First-principles data

monoclinic CsCr3S5 in No. 12 was studied in r2SCAN, where its average volume per atom equals 20.2 Å³ per atom.
Within r2SCAN with spin–orbit coupling, AgScS2 in R3m is found to have a spin splitting of the valence band of 0.00 meV, a spin-splitting parameter α of the valence band of 0.10 eV Å and a conduction band spin-splitting energy of 0.00 meV.
Within r2SCAN, tetragonal BaMg2IrGe in No. 123 is found to have a net magnetization of 0.045 T and a spin polarization at the Fermi level of 2 %.
Within r2SCAN+rVV10, Ag2AtF·H2O in P21 is found to have a number of 4d electrons per silver atom in filled states of 9.9, a VBM-referenced center of mass of the occupied Ag 4d partial DOS of -2.88 eV, a number of 2p electrons per oxygen atom in filled states of 5.1, a VBM-referenced center of mass of the occupied O 2p partial DOS of -5.24 eV, a number of 1s electrons per hydrogen atom in filled states of 0.3 and a VBM-referenced center of mass of the occupied H 1s partial DOS of -8.22 eV.